Computed values

sinoite (Si2N2O), substitutional P on the Si site, net spin 0 μB at charge +1 and 1 μB at charge 0 / HSE06 (remark: one charge is never the lowest (negative U)) / transition level above valence band (+1/0): 5.39 eV / transition level below conduction band (+1/0): 1.21 eV
ordered Mg0.5Zn0.5O (space group Pmc21), substitutional Co on the Mg site, an ordered alloy / r²SCAN with HSE06 band edges (remark: less sure for a partly filled d or f shell; the host's gap may be too narrow; this method missed its lab check) / transition level above valence band (+2/+1): 0.58 eV / transition level below conduction band (+2/+1): 3.29 eV / transition level above valence band (+1/0): 1.96 eV / transition level below conduction band (+1/0): 1.91 eV
α-Al2O3 (space group R-3c), substitutional W on the Al site, net spin 2 μB at charge -1 and 1 μB at charge -2 / HSE06 (remark: one charge is never the lowest (negative U); a lower state was found) / transition level above valence band (-1/-2): 8.06 eV / transition level below conduction band (-1/-2): 0.06 eV
orthorhombic Sb2Se3, Ni interstitial defect / G₀W₀@r²SCAN + r²SCAN+rVV10 relaxation energies (remark: a lower state may be missing; less sure for a partly filled d or f shell; a charge may not be stable; not converged with the cell's size; not checked against measurements) / transition level above valence band (+2/+1): 0.36 eV
ordered Hf0.5Zr0.5O2 (space group Cmmm), substitutional Co on the Hf site / DD-RSH-CAM (remark: less sure for a partly filled d or f shell; the carriers may be the host's own; a charge may not be stable; this method missed its lab check) / transition level above valence band (+3/+1): 1.34 eV / transition level below conduction band (+3/+1): 5.18 eV
InAl3As4 (space group P-43m), Au on Al's site, an ordered alloy / r²SCAN with HSE06 band edges (remark: spin-orbit coupling matters here, and is left out; less sure for a partly filled d or f shell; a lower state may be missing) / transition level above valence band (+1/0): 0.39 eV / transition level below conduction band (+1/0): 1.76 eV / transition level above valence band (0/-1): 0.76 eV / transition level below conduction band (0/-1): 1.39 eV
orthorhombic Sb2S3, B interstitial defect / HSE06 (remark: a lower state may be missing; this method missed its lab check) / transition level above valence band (+3/+1): 0.83 eV / transition level below conduction band (+3/+1): 1.00 eV / transition level above valence band (+1/-1): 1.51 eV / transition level below conduction band (+1/-1): 0.33 eV
ZnTe (space group F-43m), vacancy of Te, in its lowest form at each charge / HSE06 (remark: not checked against measurements) / transition level above valence band (+2/0): 1.17 eV / pressure coefficient of the transition level's height above the valence band (+2/0): -138 meV/GPa / pressure coefficient of the transition level's depth below the conduction band (+2/0): 248 meV/GPa
hexagonal La2O3, substitutional C on the La site, net spin 1 μB at charge +2 and 0 μB at charge +1 / HSE06 (remark: the same atoms are lower as another defect; the host itself traps this carrier about as well) / transition level above valence band (+2/+1): 0.64 eV / transition level below conduction band (+2/+1): 4.60 eV
MgO (space group Fm-3m), Pt on Mg's site, net spin 1 μB at charge +1 and 2 μB at charge 0 / HISS (remark: this method missed its lab check) / transition level above valence band (+1/0): 3.87 eV / transition level below conduction band (+1/0): 3.94 eV
tetragonal SrTiO3 (space group I4/mcm), Hg on Ti's site, net spin 0 μB at charge +2 and 1 μB at charge +1 / r²SCAN (remark: one charge is never the lowest (negative U); depends on the cell's size; may include a distortion of the host itself; this method missed its lab check) / transition level above valence band (+2/+1): 0.63 eV / transition level below conduction band (+2/+1): 1.67 eV
an extra Ti atom in amorphous HfO2, mean over cells' lowest sites / PBEsol on r²SCAN geometries (remark: not checked against measurements; a learned potential made the glass; an electronic state is unsure; this method may prefer other sites; charge or spin leaves the guest in some cells) / transition level above valence band (+1/0): 3.27 eV
W_Se in free-standing monolayer 2H-MoSe2 / dielectric-dependent range-separated hybrid r²SCAN (remark: such values missed their lab check) / transition level above valence band (0/-1): 1.63 eV / transition level below conduction band (0/-1): 0.80 eV / transition level relative to the vacuum level (0/-1): -4.35 eV
rhombohedral LaAlO3 (space group R-3c), Ta interstitial defect / HSE06 (remark: a lower state may be missing; spin-orbit coupling matters here, and is left out; less sure for a partly filled d or f shell; r2SCAN misplaces the host's 4f levels; a charge may not be stable; the host's gap may be too narrow; this method missed its lab check) / transition level above valence band (+1/0): 4.81 eV / transition level below conduction band (+1/0): 0.67 eV / transition level above valence band (0/-1): 5.00 eV / transition level below conduction band (0/-1): 0.48 eV
rutile TiO2 (space group P42/mnm), substitutional Os on the Ti site, net spin 0 μB at charge +4 and 1 μB at charge +3 / HSE06 (remark: an unsure charge correction; depends on the cell's size) / transition level above valence band (+4/+3): 0.70 eV / transition level below conduction band (+4/+3): 2.72 eV
ordered In0.25Al0.75P (space group P-43m), substitutional Nb on the In site, an ordered alloy / DD-RSH-CAM (remark: less sure for a partly filled d or f shell) / transition level above valence band (+2/+1): 0.37 eV / transition level below conduction band (+2/+1): 2.18 eV / transition level above valence band (+1/0): 0.96 eV / transition level below conduction band (+1/0): 1.59 eV
ceria (CeO2) (space group Fm-3m), interstitial K / HSE06 (remark: r2SCAN misplaces the host's 4f levels; a lower state may be missing; the host's gap may be too narrow; this method missed its lab check) / transition level above valence band (+1/0): 2.94 eV / transition level below conduction band (+1/0): 0.69 eV
InGaZnO4 (space group P2/m), W on In's site next to Zn on Ga's site, with its cations ordered, on the In site with 6 O neighbours at a mean 2.19 Å, net spin 0 μB at charge +2 and 1 μB at charge +1 / HSE06 / transition level above valence band (+2/+1): 2.38 eV / transition level below conduction band (+2/+1): 0.64 eV
diamond-cubic Ge (space group Fd-3m), pair made of Si at a substitutional site and a H interstitial defect, in its lowest form at each charge / r²SCAN / transition level above valence band (+1/-1): 0.10 eV / pressure coefficient of the transition level's height above the valence band (+1/-1): -29 meV/GPa / pressure coefficient of the transition level's depth below the conduction band (+1/-1): 75 meV/GPa
quartz-type GeO2, pair made of substitutional Al on the Ge site and substitutional Al on the Ge site, in its lowest form at each charge / HSE06 (remark: the pair may not be bound; not checked against measurements) / transition level above valence band (-1/-2): 3.13 eV / pressure coefficient of the transition level's height above the valence band (-1/-2): -28 meV/GPa / pressure coefficient of the transition level's depth below the conduction band (-1/-2): 84 meV/GPa
Au dissolved interstitially in a-SiCN:H with 39% H, mean over cells' lowest sites / PBEsol on r²SCAN geometries (remark: not checked against measurements; the glass is a bond-switching model; charge or spin leaves the guest in some cells; an electronic state is unsure; this method may prefer other sites; a charge between them is left out, as it didn't stay on the guest; inside a band) / transition level above valence band (+3/+1): -0.63 eV
one Pt atom dissolved in the fluorosilicate dielectric (SiOF) with 7% F, mean over cells' lowest sites / HSE06 on r²SCAN geometries (remark: not checked against measurements; the glass is a bond-switching model) / transition level above valence band (+2/+1): 1.81 eV / transition level above valence band (+1/0): 3.31 eV / transition level above valence band (0/-1): 5.90 eV
rhombohedral YOF, substitutional Au on the Y site / r²SCAN with HSE06 band edges (remark: spin-orbit coupling matters here, and is left out; less sure for a partly filled d or f shell; an unsure finite-size correction; the host's gap may be too narrow) / transition level above valence band (-2/-4): 5.15 eV / transition level below conduction band (-2/-4): 1.49 eV
ordered Mg0.25Zn0.75Se (space group P-43m), substitutional As on the Mg site, an ordered alloy / r²SCAN with HSE06 band edges (remark: the host's gap may be too narrow) / transition level above valence band (+2/+1): 0.33 eV / transition level below conduction band (+2/+1): 2.31 eV / transition level above valence band (+1/0): 1.90 eV / transition level below conduction band (+1/0): 0.74 eV / transition level above valence band (0/-1): 2.26 eV / transition level below conduction band (0/-1): 0.38 eV